First-principles data

Within PBEsol, CdBi₂O₆ [P-31m] (at 7.5 GPa) is found to have a DOS within ~0.2 eV of EF of 0.289 states/eV per atom.
BaMg₂Si₂O₇ [C2/c] (+4.5% biaxial strain in the (001) plane) was studied in rigid-ion Morse (force field) (remark: without LO-TO splitting), where its highest Γ-point phonon frequency equals 936 cm⁻¹.